r2SCAN+rVV10 run on Mg3InBi (Cmcm) finished: width of hyperbolic range = 0.00 eV, mean interband ε2 from 800 to 2500 nm = 55
DFT (r2SCAN) run on Ba2AgTl3 (Cm) finished: width of hyperbolic range = 0.00 eV, mean interband ε2 from 800 to 2500 nm = 32
DFT (r2SCAN) run on Ba2CuAu3Sn4 (P-4m2) finished: width of hyperbolic range = 0.00 eV, mean interband ε2 from 800 to 2500 nm = 23
DFT (r2SCAN) run on ScMg2Sn3 (Cmmm) finished: width of hyperbolic range = 0.00 eV, mean interband ε2 from 800 to 2500 nm = 46
DFT (r2SCAN) run on Nb12PdIn3 (Pmmm) finished: width of hyperbolic range = 0.00 eV, mean interband ε2 from 800 to 2500 nm = 59
DFT (r2SCAN) run on Sr2CuO4 (I4/mmm) finished: width of hyperbolic range = 0.88 eV, mean interband ε2 from 800 to 2500 nm = 6.3
DFT (r2SCAN) run on Sc6Pt5Sn (P2/m) finished: width of hyperbolic range = 0.00 eV, mean interband ε2 from 800 to 2500 nm = 36
DFT (r2SCAN) run on Ca2Rh3CuSb4 (P-4m2) finished: width of hyperbolic range = 0.00 eV, mean interband ε2 from 800 to 2500 nm = 28
DFT (r2SCAN) run on CuAl (P212121) finished: width of hyperbolic range = 0.00 eV, mean interband ε2 from 800 to 2500 nm = 74
DFT (r2SCAN) run on ordered MgIn0.5Ga1.5 (C2/c) finished: width of hyperbolic range = 0.00 eV, mean interband ε2 from 800 to 2500 nm = 105
DFT (r2SCAN) run on Ca2YMg6 (P6/mmm) finished: width of hyperbolic range = 0.00 eV, mean interband ε2 from 800 to 2500 nm = 34
DFT (r2SCAN) run on LaMg5Ge2 (Immm) finished: width of hyperbolic range = 0.00 eV, mean interband ε2 from 800 to 2500 nm = 39